Calculated properties

K2AgAuCl6 (C2/m) by r2SCAN+rVV10 → ΔE(VB1–VB2) 1.18 eV
K4Mo3O7(O2)4·2H2O (P-1) by DFT-r2SCAN → ΔE(VB1–VB2) 0.02 eV
La2MoN4 (P2_1/c) by DFT-r2SCAN → ΔE(VB1–VB2) 0.13 eV
Pb2HfS4 (Pbam) by r2SCAN+rVV10 → ΔE(VB1–VB2) 0.39 eV
inverse perovskite Ca3PbO by DFT-r2SCAN → ΔE(VB1–VB2) 0.00 eV
ScVO2(SeO3)2 (P2_1/c) by DFT-r2SCAN → ΔE(VB1–VB2) 0.00 eV
LiSr3SbO6 (R-3c) by DFT-r2SCAN → ΔE(VB1–VB2) 0.00 eV
LiHoS2 (R-3m) by DFT-r2SCAN → ΔE(VB1–VB2) 0.05 eV